Calculated properties

| Crystal | Symmetry | System | Method | Remark | Result |
|---|---|---|---|---|---|
| α-quartz silica | - | S-Cu pair ($\mathrm{S_{O}}$–$\mathrm{Cu_{i}}$), charge 0, spin 1/2, about C1 symmetry, nucleus: O with 2 Si at 1.61 to 1.66 Å, 2.86 Å from the atom with the most spin | r2SCAN on HSE06 geometries | this charge is never the stable one | ¹⁷O NQCC -4.11 MHz; Voronoi spin population of the atom 0.109 electrons |
| gas-phase dissociative electron attachment e⁻ + SbH2(NHtBu) → SbH(NHtBu) + H⁻ | - | - | PBE0-D3(BJ)//ωB97X-D3(BJ) | not checked against measurements | thermodynamic energy threshold E$_{thr}$ at 0 K 1.97 eV |
| In-Ga-O in the amorphous phase (In:Ga at. ratio 2:1) | - | O atom (bonded to 2 In and 1 Ga; 3.28 Å from the defect) at an O vacancy holding two H (charge 0; as two H on metals; the missing O was bonded to 2 In and 1 Ga; nearest metals Ga at 1.9 Å, In at 2.0 Å, In at 2.1 Å, In at 3.4 Å and In at 3.8 Å) | LAK on r2SCAN geometries | such values missed their lab check; a learned potential made the glass; the structure isn't a minimum in HSE06; includes a lasting rearrangement of the glass | oxygen-17 quadrupolar coupling C_Q 4.99 MHz |
| tetragonal rutile tin dioxide | - | Li interstitial ($\mathrm{Li_{i}}$), q = +1, n$_{def}$ = 1 × 10²⁰ cm⁻³, no scattering by free carriers | r2SCAN + T-matrix and Boltzmann transport | this method missed its lab check on dopants that give free carriers; the defect's scattering is probably a little low | κ$_{lat}$ perpendicular to c at 300 K 34.1 W/mK; κ$_{ph}$(300 K) along c 51.9 W/mK |
| interstitial H in amorphous In-Mg oxide (In:Mg = 5:1) | - | mean over sites, Fermi level at the conduction band minimum, against ½H2 | DD-PBE0 | a learned potential made the glass; not checked against measurements; some of its traps are shallow in r2SCAN, and may ionise in a larger cell | energy required to form the defect in charge state -1 0.69 eV |
| hydroxylated (-111) surface of monoclinic HfO$_2$ with 2.3 terminal and 2.3 bridging OH groups per nm² | - | surface O atom (bonded to 3 Hf, and to S of the adsorbate; 0.7 Å below the adsorbate-free surface's top heavy atom) beside intact adsorbed SOCl2, at a coverage of 0.76/nm² | r2SCAN on r2SCAN+rVV10 geometries | partly dissociated, with a bond stretched by over 18%; at best metastable, as a reacted form is lower | net Bader charge of the oxygen atom in the ground state -1.33 e; final-state Bader charge of O, including the core-hole charge -0.80 e |
| adsorbate-free cubic-phase TaN(100) with structural distortion | - | O atom (bonded to H, and to Ta of the surface) of intact adsorbed OH, at a coverage of 0.65/nm² | r2SCAN on r2SCAN+rVV10 geometries | the thin slab distorts; the surface is metastable, as it has a lower form | net Bader charge of the oxygen atom in the ground state -1.22 e; final-state Bader charge of O, including the core-hole charge -0.79 e; adsorbate Bader electron gain in the core-hole state (overstates charge transfer) 0.44 |
| amorphous In-Zn oxide (In:Zn = 5:1) | - | O atom (neighbours In at 2.05 Å (which has 5 O), In at 2.21 Å (6 O), In at 2.21 Å (5 O)), defect-free, quenched sample 7, 1 eV broadening, energy scale calibrated to ZnO's measured peak | LAK with a full core hole on r2SCAN geometries | not checked against measurements; a learned potential made the glass | cross section at the 1st of 4 maxima in the O K-edge NEXAFS spectrum 1.02 Mb; O K-edge absorption cross section at the 2nd of 4 peaks 0.71 Mb; O K-edge absorption cross section at the 3rd of 4 peaks 0.57 Mb; O K-edge XAS intensity at the top of peak 4 of 4 (as a cross section) 0.33 Mb |
| HNMe2 adsorbed on Si(111), with one OH on each top Si atom | - | molecular adsorbate, areal density 0.87 nm⁻² | r2SCAN+rVV10 | an idealized termination | surface preparation energy (distortion to the adsorption geometry) 0.33 eV; adsorbate deformation energy 0.01 eV; E$_{int}$ between the deformed adsorbate and surface -1.20 eV; nonlocal dispersion contribution to the adsorption energy -0.21 eV |
| Ga-Zn-O in the amorphous phase (Ga:Zn at. ratio 1:1) | - | O atom (bonded to 1 Ga and 3 Zn; 3.26 Å from the defect) at an O vacancy holding two H (charge 0; as two H on metals; the missing O was bonded to 2 Ga and 1 Zn; nearest metals Ga at 1.7 Å, Ga at 2.0 Å, Zn at 2.4 Å, Zn at 3.0 Å and Zn at 3.3 Å) | HSE06 on r2SCAN geometries | such values missed their lab check; a learned potential made the glass | oxygen-17 quadrupolar coupling C_Q -2.73 MHz |
| pristine (110) face of NiAl | - | ordered monolayer of the amine C6H7N (R-NH2 → RNH2*, R = phenyl), 3.46 molecules/nm², 2 per cell | rev-vdW-DF2 | this kind of calculation missed its lab check; such changes were mostly too negative | work-function modification Δϕ due to the coating -1.93 eV |
| H$_2$O$_2$ on bare C-type (bixbyite) Y$_2$O$_3$(111) | - | coverage 0.52 per nm², reacted: split into O2H (on Y) and H (on O), 1 O-H bond opened | rev-vdW-DF2//r2SCAN+rVV10 | other products may be lower | reactive adsorption energy from the gas (negative if exothermic) -2.65 eV |
| ligand-exchange equilibrium [Sn(H$_2$O)$_5$]²⁺ + C$_2$H$_8$N$_2$ ⇌ [Sn(C$_2$H$_9$N$_2$)(OH)(H$_2$O)$_2$]²⁺ + 2 H$_2$O in water | - | ligand, in any protonation state: ethylenediamine | ωB97M-V/SMD//B3LYP-D4 with 12 explicit outer waters | this method missed its lab check; the method's mean absolute error on like measurements is 2.5 log units; a structure keeps a stray imaginary mode | base-10 logarithm of the binding constant K at 25 °C 9.0; standard Gibbs free energy of reaction at 25 °C -51.4 kJ mol⁻¹ |
| gallium nitride | - | Cd-Mg pair ($\mathrm{Cd_{Ga}}$–$\mathrm{Mg_{Ga}}$), charge 0, spin 1, about Cs symmetry, nucleus: Ga with 4 N at 1.90 to 1.95 Å, 3.98 Å from the atom with the most spin, mean of 2 alike | HSE06 | the isotropic part lacks core polarization | ⁶⁹Ga isotropic hyperfine coupling -46.4 MHz; ⁶⁹Ga anisotropic hyperfine parameter b (A∥ = a + 2b) 1.15 MHz |
| monoclinic gallium(III) oxide | - | Fe-Mg pair ($\mathrm{Fe_{Ga}}$–$\mathrm{Mg_{Ga}}$), charge -1, spin 5/2, on the Ga site with 6 O at a mean 2.00 Å and the Ga site with 6 O at a mean 2.00 Å, about C1 symmetry, nucleus: O with 1 Ga at 1.81 Å, 1 Fe at 1.89 Å and 1 Mg at 2.04 Å, 1.89 Å from the atom with the most spin | HSE06 | - | principal component of A(¹⁷O) with the smallest absolute value -10.5 MHz; oxygen-17 hyperfine interaction tensor eigenvalue with the middle absolute value -13.8 MHz; ¹⁷O principal hyperfine coupling constant (largest in magnitude) -19.1 MHz; core spin-polarisation contribution to A$_{iso}$(¹⁷O) 4.94 MHz |
| Sc-Al compound ScAl | Pm-3m, No. 221 | vacancy-mediated Bi diffusion, from Bi_Sc plus V_Sc, ground-state pair has Bi moved to the Al sublattice, rich-limit chemical potentials from the elements or vanishing vacancy formation energy, competing compounds neglected | r²SCAN | this method missed its lab check; the whole cell distorts, so it may depend on the cell's size; may not be converged with the cell's size; an upper bound; diffusion in real samples may be far faster | Q with thermal equilibrium vacancies (Sc-rich limit) 2.10 eV; Q with thermal equilibrium vacancies (Al-rich limit) 1.11 eV |
| boron nitride | F-43m, No. 216 | substitutional Rh impurity at the B site ($\mathrm{Rh_{B}}$) | DD-RSH-CAM | - | Rh–N nearest-neighbour bond length for charge +2 1.81 Å; Rh off-site displacement, q = +2 0.03 Å; Rh–N nearest-neighbour bond length for charge +1 1.84 Å; Rh off-site displacement, q = +1 0.09 Å; Rh–N nearest-neighbour bond length for charge 0 1.86 Å; Rh off-site displacement, q = 0 0.01 Å |
| aluminum nitride | - | B-Ga pair ($\mathrm{B_{Al}}$–$\mathrm{Ga_{Al}}$), charge 0, Cs symmetry, atom: the defect's B, with 4 N as neighbours | r²SCAN | - | Einstein frequency along the stiffest axis (all other atoms fixed) 644 cm⁻¹; ν̃_E (intermediate-stiffness axis, all other atoms fixed) 613 cm⁻¹; lowest principal Einstein frequency of the atom with the rest of the lattice held fixed 600 cm⁻¹ |
| gaseous Cu(P(CH3)3)Cp | - | 10 Pa in 100 Pa of N2 | unimolecular rate theory on r2SCAN-D4//PBE0-D3(BJ) | the same calculation in ωB97M-V missed its lab check on main-group rates | log10 of the upper-bound overall first-order rate of one-step unimolecular decomposition in s⁻¹ at 100 °C -18.3; log10 of the upper-bound overall first-order rate of one-step unimolecular decomposition in s⁻¹ at 200 °C -10.7; log10 of the upper-bound overall first-order rate of one-step unimolecular decomposition in s⁻¹ at 300 °C -5.7; log10 of the upper-bound overall first-order rate of one-step unimolecular decomposition in s⁻¹ at 400 °C -2.3; temperature at which the upper bound on the total single-step unimolecular decomposition rate constant reaches 0.01 s⁻¹ 410 °C |
| MgO | Fm-3m | F on O's site next to Sc on Mg's site, charge +1, spin 1/2, about C2v symmetry, nucleus: O with 5 Mg at 2.04 to 2.12 Å and 1 Sc at 2.16 Å, 2.16 Å from the atom with the most spin | HSE06 | - | ¹⁷O isotropic hyperfine coupling constant 1.27 MHz; ¹⁷O dipolar hyperfine coupling T (A∥ = a$_{iso}$ + 2T) -4.53 MHz; ¹⁷O NQCC -0.71 MHz; η$_{EFG}$ 0.08; Voronoi spin population of the atom 0.039 electrons; site-projected net spin of p character (PAW sphere) 0.011 electrons |
| adsorbate-free Ru(0001) | - | band of the antisymmetric deformation of CH3 bonded to N (mixed with the umbrella of CH3 bonded to N; the higher in wavenumber of 2 such; 2 modes per cell) at the reacting site before the step NMe2* → MeN=CH2* + H* (earlier: NMe2 is adsorbed alone), 1.0 nm² per periodic cell | r2SCAN+rVV10 | not checked against measurements | absolute IR intensity A per cell (E-field perpendicular to the surface) 4.5 km/mol |
| transition state of the gas-phase ligand exchange Ir(acac)(CO)2 + AlH(CH3)2 → IrH(CO)2 + Al(acac)(CH3)2 | - | singlet path, step 2 of 2; acac: acetylacetonate | ωB97X-D3(BJ) | - | length of the Ir–O bond that is cleaved in the reaction 2.07 Å; Mayer bond order of the Ir–O bond broken in the reaction 0.33; length of the Al–H bond that is cleaved in the reaction 2.09 Å; Mayer bond order of the Al–H bond broken in the reaction 0.21; Ir–H separation for the bond created by the reaction 1.66 Å; Ir-H MBO (bond formed on reaction) 0.67 |
| heavily sulfur-doped BAs (F-43m, 2.3×10²¹ dopant atoms/cm³ on 6.25% of the arsenic sites) | - | neutral dopants on a regular lattice, r2SCAN cell of the dopant-free crystal, SOC off | LAK on r2SCAN geometries | not checked against measurements | impurity scattering potential for electrons (rms matrix element times cell volume) at q = 1.31 Å⁻¹ and 0.22 eV from the conduction band edge 14 eV Å³ |
| rearranged form of amorphous Al2O3 with OH, then modified (OH replaced by Cl: 5.4 per nm²) | - | recoil ejection of AlCl2 from the surface, kick along the outward normal to the group AlCl2 as a whole, which has 2 Al-O bonds to the surface and whose Al lies 1.77 Å below the highest atom, 1.11 nm² cell at 0 K | r²SCAN | a learned potential made the glass; on a coarse k-mesh that may miss the band edges | calculated slab band gap before the recoil 4.06 eV |